NiAl2O4 (I41/amd) / DFT-HSE06 / largest local spin magnetic moment μ_spin: 1.751 Bohr magnetons
In2 Mn1 O8 Te1 (Cmmm) / HISS / largest local spin magnetic moment μ_spin: 2.818 Bohr magnetons
Cu2 Mn1 S4 Si1(100) surface (I-42m), 7.9-Å-thick slab / DFT-PBEsol / largest local spin magnetic moment μ_spin: 3.845 Bohr magnetons
strontium niobium vanadium oxide (SrNb2V2O11) (Cm), Hf dopant on a vanadium site (site 1 of 2), site fraction 1/4 / DFT-r2SCAN (remark: doubtful: two programs disagree under PBEsol) / largest local spin magnetic moment μ_spin: 0.768 Bohr magnetons
copper cobalt bromide (Cu2CoBr4) (I-42m), (101)-oriented surface, 4.9-Å-thick slab / DFT-PBEsol / largest local spin magnetic moment μ_spin: 2.248 Bohr magnetons
sodium strontium ruthenium oxide (NaSrRu2O6) (Pmc2_1), neutral vacant Na site, 40-atom simulation cell / DFT-r2SCAN / largest local spin magnetic moment μ_spin: 1.464 Bohr magnetons
strontium vanadium oxide (SrV4O10) (P-1) / DFT-PBEsol / largest local spin magnetic moment μ_spin: 0.448 Bohr magnetons
Mg2CuAs2O8 (P-1), (001) surface, 12.4 Å film / DFT-r2SCAN / largest local spin magnetic moment μ_spin: 0.694 Bohr magnetons
VPd3 (Pm-3m), Be substituting for Pd, 1 in 24 / DFT-r2SCAN / largest local spin magnetic moment μ_spin: 1.903 Bohr magnetons
cadmium manganese oxide (Cd2Mn3O8) (C2/m) / DFT-PBEsol (remark: not the ground state) / largest local spin magnetic moment μ_spin: 2.571 Bohr magnetons
barium hafnium iron oxide (Ba3HfFe2O9) (P-3m1) / SCAN+rVV10 / largest local spin magnetic moment μ_spin: 3.463 Bohr magnetons
Br2 Cl2 Li1 Mn1 Na1 (Pm) / SCAN / largest local spin magnetic moment μ_spin: 4.533 Bohr magnetons
cesium gold manganese bromide (Cs2AuMnBr6) (I4/mmm), (100)-oriented surface, 7.7-Å-thick slab / r2SCAN+rVV10 / largest local spin magnetic moment μ_spin: 3.924 Bohr magnetons
copper mercury fluoride (CuHgF5) (P-1) / LDA+U / largest local spin magnetic moment μ_spin: 0.985 Bohr magnetons
Rh4Ni5 (I4/mmm), (100) surface, 3.9 Å film / DFT-HSE06 / largest local spin magnetic moment μ_spin: 1.276 Bohr magnetons
wurtz-kesterite Li2CoSnS4 / DFT-r2SCAN / largest local spin magnetic moment μ_spin: 2.418 Bohr magnetons